Simulation summary

nitrogen incorporated in place of oxygen in the amorphous InGaZnO4 network, at an O site originally bonded to Ga at 1.89 Å, Zn at 1.95 Å, In at 2.12 Å | DD-PBE0 (remark: a learned potential made the glass; not checked against measurements, and a related check on crystals missed; one site in one model; includes a lasting rearrangement of the glass) | trap depth Ec − Et (+/-) 1.33 eV | trap level Et − Ev (+/-) 2.01 eV